crystal & space group & theory & volume per atom [Å3/atom] \\
\hline
AgCuHgPbSe$_{4}$ & I-4 & PET-OMAD-S (machine-learned potential) & 26.4 \\
B$_{4}$AlSb$_{3}$As$_{2}$ & Imm2 & DFT (PBEsol) & 17.6 \\